First-principles data

| Compound | Symmetry | Case | Functional | Result |
|---|---|---|---|---|
| SnSi5C2 | Pmm2 | [010], [100] shear strain component = +3.6% | DFT (r2SCAN) | mean distance to the nearest neighbour 2.034 Å; shortest distance from C to its first shell of neighbours 1.612 Å; longest distance from C to its first shell of neighbours 1.612 Å |
| Ni2AgCuAl6 | P3m1 | [0001], [11-20] shear strain component = +1.5% | DFT (r2SCAN) | mean distance to the nearest neighbour 2.410 Å; shortest distance from Cu to its first shell of neighbours 2.435 Å; longest distance from Cu to its first shell of neighbours 2.892 Å |
| AsGa3N4 | Pmm2 | in the unit cell of InGa3N4 | DFT (r2SCAN) | mean distance to the nearest neighbour 1.970 Å; mean distance from the As site to its 4 nearest neighbours 2.149 Å |
| Ru4NiCu3Al8 | Amm2 | (010) in-plane biaxial strain of +1%, no out-of-plane cell relaxation | DFT (r2SCAN) | mean distance to the nearest neighbour 2.552 Å; shortest distance from Ru to its first shell of neighbours 2.527 Å; longest distance from Ru to its first shell of neighbours 3.080 Å |